Simulation summary

When outward diffusion of N at the Rh(110) surface (1.6 N atoms/nm², from its most stable site up to 2.15 Å deep to that on the surface) is calculated with r²SCAN+rVV10 on rescaled rev-vdW-DF2 geometries (remark: not checked against measurements; not the effective barrier, as the route passes a lower minimum that would trap the atom), the energy of the saddle point relative to the starting site (without zero-point energy) is 0.06 eV.

We ran RPBE on rescaled rev-vdW-DF2 geometries on fluorine in-diffusion at W(110) (1.8 F nm⁻², initial state: lowest-energy site ≤ 2.15 Å deep, final state: lowest-energy site 2.15–4.3 Å deep) (remark: not checked against measurements; not the effective barrier, as the route passes a lower minimum that would trap the atom) and found that its energy of the saddle point relative to the starting site (without zero-point energy) is 1.47 eV.

When inward diffusion of F at the Ru/Si-terminated CsCl-type RuSi(110) surface (adsorbed fluorine at 9.6 atoms per nm² (7 per cell), only the most loosely bound atom below the surface, moving from its most favorable site at most 2.15 Å deep to the most favorable one between 2.15 and 4.3 Å deep) is calculated with rev-vdW-DF2 (remark: not checked against measurements; a host atom moved far off its site; metastable, as a structure with a displaced host atom lies over 1 eV lower; the saddle leads to a state with a displaced host atom; not the effective barrier, as the route passes a lower minimum that would trap the atom), the energy of the saddle point relative to the starting site (without zero-point energy) is 0.18 eV.

We ran rev-vdW-DF2 on outward hydrogen transport at the (10-11)-oriented ruthenium surface (15.1 hydrogen adatoms per square nanometer (10 per cell), all left on the surface but the most weakly bound, which reaches its best buried site no deeper than 2.15 Å from its best site 2.15 to 4.3 Å down) (remark: not checked against measurements; not the effective barrier, as the route passes a lower minimum that would trap the atom) and found that its energy of the saddle point relative to the starting site (without zero-point energy) is 0.57 eV.

We ran rev-vdW-DF2 on inward diffusion of F at the Si-terminated TaSi2(10-12) surface (the most weakly bound atom of an adsorbed layer of 4.9 F atoms/nm² (5 per cell), with the others left on the surface, from its most stable site up to 2.15 Å deep to that 2.15 to 4.3 Å deep) (remark: not checked against measurements; a host atom moved far off its site; a lower route may have been missed; the saddle leads to a state with a displaced host atom; not the effective barrier, as the route passes a lower minimum that would trap the atom) and found that its energy of the saddle point relative to the starting site (without zero-point energy) is 0.95 eV.